First-principles data

1. W4MoN5 (Cm), at 8 GPa: r²SCAN lattice parameter a 12.50 angstrom, b-axis lattice constant 2.838 angstrom, unit-cell parameter c 5.703 angstrom, calculated density 14.91 g/cm3, average distance from each atom to its closest neighbor 2.158 angstrom, shortest W nearest-neighbour distance 2.133 angstrom
2. β-quartz silicon(IV) oxide, under 5 GPa: PBE lattice parameter a 5.036 angstrom, unit-cell parameter c 5.546 angstrom, calculated density 2.458 g/cm3, average distance from each atom to its closest neighbor 1.610 angstrom, min. NN distance for Si 1.610 angstrom; vs measured: SiO2 (high quartz (hexagonal), P6222) at ambient pressure: a = 5.01, c = 5.47 Å (high-temperature form); SiO2 (β-quartz, P6222) at ambient pressure: density 2.53 g/cm³ (high-temperature form)
3. VSn2S3Se3 (P3m1), ε_biax = -1% in the (0001) plane: LDA average DOS within approximately ±0.2 eV of the Fermi level 0.244 states/eV per atom, spin polarization near the Fermi level 63.99 %, highest spin magnetic moment among all atomic sites 1.380 μB
4. TaSbO5 (I4mm): PBEsol+U average volume per atom 18.8 Å3/atom
5. BaSrNbZrO6 (Pmmm): PBEsol (remark: without LO-TO splitting) top zone-centre optical mode 742 1/cm
6. 2H-SiC (P63mc), -0.5% biaxial strain in the (0001) plane: PBE0@PBE theoretical minimum direct band gap 5.767 eV; vs measured: unstrained SiC (3C, F-43m): smallest direct gap 5.8 eV (X5v-X1c critical point transition, assigned with band calculation, reflectivity)
7. In4Te2SeS (P3m1), -0.75% biaxial strain in the (0001) plane: PBE+D3(BJ) electron band mass 0.07 m0
8. ordered CaCl1.5Br0.5 (P-6m2): PBEsol+D3(BJ) formation energy per atom -2.36 eV per atom
9. intermetallic MnFe2Pt (Pmm2): PBE average volume per atom 13.4 Å3/atom
10. indium(II) selenide, sheet: LDA EA 4.48 eV
11. PbSbAsO6 (P312): PBE ε_s 18.7
12. GeSi2 (P-3m1), -1.2% uniaxial strain along [1-100]: GFN1-xTB (tight binding) (remark: doubtful) electron band mass 0.31 m0
13. iridium platinum cobalt silicide (Ir2PtCoSi4) (Pm): PBE calculated density 11.06 g/cm3, average distance from each atom to its closest neighbor 2.379 angstrom, lattice parameter a 5.446 angstrom, b-axis lattice constant 3.381 angstrom, unit-cell parameter c 6.126 angstrom, lattice parameter β (conventional cell) 90.53 degrees
14. TlInP2 (R3m): BLYP theoretical bandgap 0.00 eV
15. Dy3Pd2Ni (P21/m): PBE average volume per atom 21.6 Å3/atom
16. PbSiCSn (R3m), [1-100]–[0001] shear strain: +0.75%: r2SCAN+rVV10 average DOS within approximately ±0.2 eV of the Fermi level 0.338 states/eV per atom, ⟨v_F⟩ 8.542 10⁵ m/s, energy relative to the unstrained structure -0.033 meV per atom, shear stress -0.055 GPa